First-principles data

When a (001)-oriented AgCuAu2Sn2 surface (space group Immm) (film thickness 13.5 Å) is calculated with rev-vdW-DF2, the E_surf is 0.7 J/m².

When α-dicobalt silicide is calculated with PBEsol+DMFT, the long-time d-shell moment in the paramagnet (maximum over sites) is 0.279 Bohr magnetons and the maximum short-time (τ = 0) d-shell moment is 1.407 Bohr magnetons.

When a magnesium dopant on a copper site (Mg_Cu) in Sr2CuZn2Sb3 (space group P63/mmc) (1 out of 6) is calculated with r2SCAN meta-GGA, the cell parameter a is 4.543 Å, the cell parameter along the c axis is 24.29 Å, the average distance from the dopant site to its 3 nearest neighbors is 2.716 Å and the per-atom volume change ΔV/V0 is 1.254 %.

We ran HSE06 hybrid DFT on a (110)-oriented Ca2ScPd3 surface (space group P4/mmm) (film thickness 9.5 Å) and found that its density of states within about 0.2 eV of the Fermi energy is 0.371 states/eV per atom.